At the r2SCAN+rVV10 level, pyridine adsorbed on chlorinated α-Al2O3(0001), with 5.1 terminal Cl and 5.1 bridging OH per nm² (associative (non-dissociative) adsorption at 0.73 nm⁻²) (remark: at best metastable, as a reacted form is lower in r2SCAN+rVV10) shows a shortest bond from adsorbate N to surface Al of 2.02 Å, a largest change in C-N bond length on adsorption of 0.011 Å and a largest change in C-C bond length on adsorption of -0.010 Å.
At the RPBE on r2SCAN geometries level, vacancy-mediated migration of Ge in cubic platinum dialuminide (Fm-3m) (Al-site substitutional–vacancy pair, vacancy also on the Al site) (remark: not checked against measurements; activation energies built on it missed their lab check) shows a migration barrier (in all three dimensions) of 1.08 eV and a top of the highest hop in which the guest moves (above the lowest guest-vacancy pair) of 1.08 eV.
At the PBE0-D3(BJ)//ωB97X-D3(BJ) level, the gas-phase protonolysis SiI2(CH3)(N(CH3)2) + HI → SiI3N(CH3)2 + CH4 shows a reaction enthalpy at 298 K of -66.4 kJ/mol.
According to r2SCAN+rVV10, a Si atom (in C2H10N3Si; bonded to H and 2 N, and to N of the surface) of the adsorbed product of the step N-SiH(NMe2)2* + N2H4 → N-SiH(NMe2)(NHNH2)* + HNMe2 (earlier: SiH(NMe2)3 binds at N-H and loses NMe2 as HNMe2) on β-Si3N4(0001) with 6.0 NH2 and 6.0 NH per nm² (coverage 0.67 per nm²) (remark: the product may have lower forms) has a bond length Si-H of 1.50 Å, a bond length Si-N of 1.73 Å, a bond length Si-N (to the surface) of 1.70 Å and a height above the adsorbate-free surface's top heavy atom of 1.6 Å.
At the HSE06 on r2SCAN geometries level, an O atom (bonded to 4 In at 2.11 to 2.21 Å) in a-In–Ga–Zn–O with cation ratio In:Ga:Zn = 4:1:1 (quenched sample no. 5, free of defects) (remark: such values missed their lab check; a learned potential made the glass) shows a quadrupole coupling C_Q of ¹⁷O of 2.35 MHz.
According to r2SCAN+rVV10, a ferroelectric Pca2_1 Hf0.5Zr0.5O2(001) film sandwiched between W(110) electrodes under short-circuit conditions (8-cation-plane ordered-alloy film, bcc W electrodes strained to the film's in-plane lattice, abrupt monodomain model, P referenced to cubic fluorite, top electrode's interfacial plane replaced by Ru, polarization directed toward the top interface) (remark: not checked against measurements) has a mean out-of-plane polar cation-anion offset in the bulk of 0.29 Å.
According to hybrid DFT (HSE06), interstitial Co in ZnInGaO4 (R3m) (remark: a lower state may be missing; less sure for a partly filled d or f shell; the host's gap may be too narrow; this method missed its lab check) has a transition level above valence band (+2/+1) of 2.88 eV and a transition level below conduction band (+2/+1) of 0.18 eV.
At the LAK on r2SCAN+rVV10 geometries level, 2H-phase MoSe2 (P63/mmc) with 6.25% substitution of F for Se (dopant density 2.0×10²¹ cm⁻³) (no SOC, bulk layered, periodic neutral dopants at the undoped r2SCAN+rVV10 lattice constants, m site) (remark: not checked against measurements; another form is close in energy, and other methods may prefer it) shows a shift on doping of the fourth-lowest level into which the conduction band edge splits (majority spin) of 0.092 eV, a spectral weight of the fourth-lowest level into which the conduction band edge splits (majority spin) of 18 %, a shift on doping of the fifth-lowest level into which the conduction band edge splits (majority spin) of 0.224 eV and a spectral weight of the fifth-lowest level into which the conduction band edge splits (majority spin) of 23 %.
Experimentally, ZnO (P63mc) has a defect level above the valence band of 0.2 eV (for Ag, acceptor, photoluminescence). At the DD-r2SCAN level, Ag incorporated on the Zn sublattice (Ag_Zn) in B4 zinc(II) oxide (ground-state configuration in each charge state) (remark: not checked against measurements) shows a transition level above valence band (0/-1) of 1.54 eV, a pressure coefficient of the transition level's height above the valence band (0/-1) of 2 meV/GPa and a pressure coefficient of the transition level's depth below the conduction band (0/-1) of 14 meV/GPa.
At the r2SCAN ΔSCF on r2SCAN+rVV10 geometries level, an O atom (in C2H6ClO3Si; bonded to O and Si) of the adsorbed product of the step O-SiMe2Cl* + O3 → O-SiMeCl(OOOMe)* (earlier: SiMe2Cl2 binds at O-H and loses Cl as HCl) on hydroxylated α-cristobalite SiO2(101) (single silanols, 4.9 OH/nm²) (θ = 0.61 nm⁻²) (remark: not checked against measurements; the product may have lower forms) shows an initial-state part of the O 1s shift (relative to O bonded to O in gaseous O3) of -1.23 eV.
According to DFT (r2SCAN), a regular O atom near the interface of GeO2 on Ge(001) (0.8 Å into the Ge from interface 2, total charge +1, reaction: H in a bond of the channel → H on the interface's O) (remark: one path at one site in one model; only H's modes are counted; not checked against measurements) has a zero-point correction to the forward barrier (with hydrogen) of -0.067 eV, a zero-point correction to the forward barrier (with deuterium) of -0.048 eV, a zero-point correction to the reverse barrier (with hydrogen) of -0.200 eV, a zero-point correction to the reverse barrier (with deuterium) of -0.142 eV, a zero-point correction to the reaction energy (with hydrogen) of 0.133 eV and a zero-point correction to the reaction energy (with deuterium) of 0.094 eV.
At the harmonic transition-state theory on RPBE//rev-vdW-DF2 level, the reaction Al(CH3CH(CH2)CH3)3Br* → Al(CH3CH(CH2)CH3)3* + Br* on Al-terminated D023-ZrAl3(110) (remark: no saddle was found on the path; a reactant or product has no intact minimum) shows a log10 of the forward rate constant in s⁻¹ (200 °C) of 13.0, a log10 of the forward rate constant in s⁻¹ (300 °C) of 13.1 and a log10 of the forward rate constant in s⁻¹ (400 °C) of 13.1.
At the LC-ωPBE-D3(BJ)/SMD//B3LYP-D4 level, cleavage of Si-O in Si(OH)3-OB(OH)2 (cluster model for borosilicate glass) by 2 × HF, in water (reactants plus 3 explicit H2O, preformed etchant complex conc. 1 M, associative mechanism) (remark: this method missed its lab check; the change with temperature is unreliable) shows a log10 of the Eyring rate per bond in s⁻¹ (80 °C, 1 mol/L of preassociated etchant) of 2.3.
At the DFT (PBEsol) level, antisite disorder in Co2Si (Pnma) (long-range order parameter 0.74, where 1 is ordered and 0 random, begun with parallel moments) shows a shortest distance from Si to the nearest Si of 2.35 Å, a shortest distance from Si to the nearest Co of 2.18 Å and a shortest distance from Co to the nearest Co of 2.25 Å.
At the DFT (r2SCAN) level, Sc/W co-doped tetragonal HfO2 (P42/nmc) with 12.5% Sc and 6.25% W on the cation sites (fully relaxed Hf26Sc4W2O64 supercell, one special quasi-random structure) (remark: not checked against measurements; the tetragonal cell is distorted, and is tetragonal only on average) shows a shortest edge of the pseudocubic cell of 5.051 Å, a middle edge of the pseudocubic cell of 5.080 Å and a longest edge of the pseudocubic cell of 5.226 Å.
At the DFT (r2SCAN) level, an O atom (bonded to 2 Ga and 1 Zn; 3.62 Å from the defect) at an O vacancy (charge +2; the missing O was bonded to 3 Ga; nearest metals Ga at 2.6 Å, Ga at 2.7 Å, Ga at 2.8 Å, Ga at 3.0 Å and Ga at 3.4 Å) in amorphous Ga-Zn oxide (Ga:Zn = 5:1) (remark: such values missed their lab check; a learned potential made the glass) shows a quadrupole coupling C_Q of ¹⁷O of 4.67 MHz and a field-gradient asymmetry η of 0.41.
At the DFT (r2SCAN) level, Cr incorporated on the Al sublattice (Cr_Al) in wurtzite aluminium nitride (P6_3mc) (spin state with total moment 3 μB for defect charge 0 and 4 μB for defect charge -1) (remark: such values missed their lab check) shows an emission width at 0 K (electron capture at charge 0) of 0.57 eV and an emission width at 0 K (hole capture at charge -1) of 0.56 eV.
At the r2SCAN+rVV10 level, the reaction C3H8(g) → CH(CH3)2* + H* (dissociative adsorption; CH(CH3)2 goes to the In atom and H to the N atom) at two bonded surface atoms (bare In and bare N) on clean InN(10-10) (1.61 nm² cell) (remark: not checked against measurements) shows an adsorption energy before reaction (negative if bound) of -0.54 eV and a reaction energy (from the separated reactants to the product) of -1.70 eV.
At the PBEsol ΔSCF on r2SCAN geometries level, a pair made of Mg incorporated on the Sc sublattice and a vacant O site (Mg_Sc–Va_O) in cubic scandium(III) oxide (charge -1, on the Sc site with 6 O at 2.12 Å, atom: O with 3 Sc at 2.05 to 2.13 Å and 1 Mg at 2.13 Å, 2.1 Å from the defect) (remark: such values missed their lab check) shows a core-level O 1s binding-energy shift (relative to the perfect crystal) of -0.51 eV.
At the DFT (r2SCAN) level, As incorporated on the O sublattice (As_O) in m-hafnium dioxide (net defect charge +1, arsenic displaced on relaxation to a quasi-interstitial position by the empty threefold oxygen site) shows a distance from As to O (the nearest O among the neighbors of As and of its starting site) of 1.99 Å, a stretching force constant between As and O (the nearest O among the neighbors of As and of its starting site) of 5.8 eV/Å², a distance from As to O (the 2nd nearest O among the neighbors of As and of its starting site) of 2.47 Å, a stretching force constant between As and O (the 2nd nearest O among the neighbors of As and of its starting site) of 0.6 eV/Å², a distance from As to Hf (the nearest Hf among the neighbors of As and of its starting site) of 2.49 Å and a stretching force constant between As and Hf (the nearest Hf among the neighbors of As and of its starting site) of 12.2 eV/Å².
At the r2SCAN+rVV10 on rev-vdW-DF2 geometries level, an ordered monolayer of the phosphonic acid C18H39O3P (R-PO(OH)2 → RPO3H* + H*, R = octadecyl, H* on a surface anion) on uncovered (0001) surface of the hexagonal phase of La2O3 (2.99 molecules per square nanometre, with 2 in the computational cell) (remark: not checked against measurements; protons moved, so the layer isn't quite the equation's product; includes a rearrangement of the surface) shows a reaction energy per molecule (from the uncoated surface and the gas, negative if favourable) of -5.37 eV.
According to rev-vdW-DF2, CH3CH2I(ads) on Mo(110) precovered with cyclopentadienyl (Cp) groups at 2.3 per nm² (cell cross-section 1.75 nm^2) has a shortest bond from adsorbate I to surface Mo of 2.83 Å, a C-H bond length within the adsorbate of 1.10 Å, a C-C bond length within the adsorbate of 1.50 Å and a C-I bond length within the adsorbate of 2.38 Å.
At the DFT (r2SCAN) level, an V atom occupying an Ni site in amorphous Ni50Zr50 (mean of the per-site values) (remark: a learned potential made the glass) shows a Bader charge of V of -0.57 e, a Bader volume of V of 18.2 Å³, a magnetic moment of V of 1.70 μB and a distance from V to its nearest atom of 2.45 Å.
At the ωB97X-D3(BJ) level, the gas-phase protolysis WCl5 + PH3 → W(PH2)Cl4 + HCl shows a reaction entropy at 298 K and 1 bar of 4.4 J/(mol K) and a zero-point contribution to the reaction enthalpy of -1.0 kJ/mol.